DFT results

| Crystal | Space group | System | Functional | Result |
|---|---|---|---|---|
| Ru4RhNi3 | Imm2 | - | r2SCAN | density of states within about 0.4 eV of the Fermi energy 1.276 states/eV per atom |
| Fe4Co6AlGa | C2/m | - | PBEsol | density of states within about 0.4 eV of the Fermi energy 0.686 states/eV per atom; spin polarisation of the electronic states near the Fermi level -39.94 %; max. atomic spin moment m_s 2.717 μ_B; ΔH_mix relative to Fe2Co3Al (Cmmm) and Fe2Co3Ga (Cmmm) -0.031 meV atom⁻¹ |
| HfTa2TiO8 | Cm | fluorine-on-oxygen substitution (site 4 of 8), on 1 of 24 sublattice sites | optB88-vdW | density of states within about 0.4 eV of the Fermi energy 0.198 states/eV per atom |
| Ba2Ag4SnGe3 | P-4m2 | neutral Ag vacancy (site 3 of 3), 40-atom cell | PBEsol | density of states within about 0.4 eV of the Fermi energy 0.504 states/eV per atom |